DFT results

NaGa4 [I4/mmm], +0.5% [001] uniaxial strain | PET-OMat-S (machine-learned potential) (remark: without LO-TO splitting) | highest optical phonon frequency at Γ: 223 1/cm
CsBiF4 [R-3m] | GGA-PBEsol | volume: 20 Å3/atom
NbW2CN2 [P-6m2] | GGA-PBEsol | min. optical phonon freq. at Γ (imag. as negative): 142.3 1/cm
Y2Sc2AlN5 [R3m] | PET-OMAD-S (machine-learned potential) | min. optical phonon freq. at Γ (imag. as negative): 102.0 1/cm
PbSi2N4 [Imma] | MACE-MPA-0+D3(BJ) (machine-learned potential) | bulk modulus B0: 231 GPa
Ag2SeBr6 [Fm-3m] | r2SCAN meta-GGA | min. optical phonon freq. at Γ (imag. as negative): -81.91 1/cm
Fe4STe3 [Pmm2], (100) in-plane biaxial strain of -1% | GGA-PBEsol | lattice parameter a: 3.599 angstrom | b lattice parameter: 7.158 angstrom | c-axis lattice parameter: 6.139 angstrom | mass density: 6.702 g/cm3 | average nearest-neighbor distance: 2.341 angstrom | shortest bond length from Te to its first coordination sphere: 2.481 angstrom
PbO [Pmn21] | PBE+D3(BJ) | computed bandgap energy: 1.7 eV; vs experimental value: PbO (phase not stated): band gap = 2.76 eV